Within HSE06+D3(BJ), antimony trisulfide (No. 14) is found to have a calculated band gap Eg of 2.3 eV. Measurements on Sb2S3 (antimonite, Pnma) find a band gap of 1.7 eV.

Within DFT-LDA, IrAlS (No. 31) is found to have a calculated band gap Eg of 0.6 eV.

Within SCAN, Rh2AgSn (Fm-3m) is found to have a calculated band gap Eg of 0.0 eV.

W2IrPt (No. 25) was studied in r2SCAN+SOC, where its calculated band gap Eg equals 0.0 eV.

RhNiP (No. 216) was studied in DFT-LDA, where its calculated band gap Eg equals 0.0 eV.

Within HSE, Na2ScF5 (Immm) (at 6 GPa) is found to have a calculated band gap Eg of 8.5 eV.

Zn4InGaO7 (P63/mmc) (+3% uniaxial strain along [1-100]) was studied in RS-DDH, where its calculated band gap Eg equals 3.3 eV. Experimentally, Zn4InGaO7 (amorphous) has an optical gap of 2.85 eV (298 K, nominal target composition, film Zn content differs, Tauc plot).

Within PBEsol0+SOC, ordered Mg0.2Cd0.8O (No. 82) is found to have a calculated band gap Eg of 2.2 eV.

Within HSE06@PBE, ordered Mg0.5Cd0.5S0.5Se0.5 (No. 156) (at 3 gigapascals) is found to have a calculated band gap Eg of 2.8 eV.

Within HSE, GeTiO4 (No. 9) (-1% (100) biaxial strain) is found to have a calculated band gap Eg of 6.2 eV.

Ca2MgB2O6 (No. 12) was studied in GGA-PBEsol, where its calculated band gap Eg equals 4.4 eV.

Al6WO12 (R-3) was studied in AM05, where its calculated band gap Eg equals 3.1 eV.